GeSb2Se2Te2 [R3m, no. 160] by DFT (LDA) -> formation energy -0.14 eV/atom
In2GaSbAs2 [Imm2, no. 44] by PBE+D3(BJ) (remark: doubtful: it includes the strain energy of another functional's geometry) -> formation energy -0.16 eV/atom
InAl2Sb3 [Cm, no. 8], ordering with Cm symmetry, 50% of pairs unlike by MACE-MPA-0 (machine-learned potential) -> formation energy -0.14 eV/atom
LuNi2Ge2 [I4/mmm, no. 139] by WC (remark: doubtful: it includes the strain energy of another functional's geometry) -> formation energy -0.72 eV/atom
Ni6MoSi6 [P6/mmm, no. 191] by DFT-PBEsol -> formation energy -0.56 eV/atom
TiMoN2 [P63/mmc, no. 194] by AM05 -> formation energy -1.30 eV/atom
WC-type niobium nitride by WC (remark: doubtful: it includes the strain energy of another functional's geometry) -> formation energy -1.34 eV/atom; vs experiment: NbN (phase not stated): formation enthalpy = -56.2 kcal/mol (298 K)
Ag4Cu3FeF12 [P-1] by PBE+U -> formation energy -1.71 eV/atom
AgCuHg [Imma, no. 74] by DFT-PBEsol -> formation energy 0.12 eV/atom
Sc4In2SbAs [P4/mmm, no. 123] by DFT-PBE (remark: doubtful: it includes the strain energy of another functional's geometry) -> formation energy -0.56 eV/atom
Sc4YAlN6 [C2/m, no. 12] by SevenNet-l3i5 (machine-learned potential) -> formation energy -1.69 eV/atom
Sn3N4 (tin nitride) [P31c, no. 159] by DFT-r2SCAN -> formation energy 0.21 eV/atom
AlInN2 [Cm] by DFT-PBE (remark: doubtful: it includes the strain energy of another functional's geometry) -> formation energy -0.26 eV/atom
In2RuFeO6 [R3] by DFT-PBEsol -> formation energy -1.29 eV/atom
ScGeSbTe4 [I-4m2, no. 119] by PET-OMat-S (machine-learned potential) -> formation energy -0.39 eV/atom
RuCoSi [Pm] by DFT-PBE (remark: doubtful: it includes the strain energy of another functional's geometry) -> formation energy -0.34 eV/atom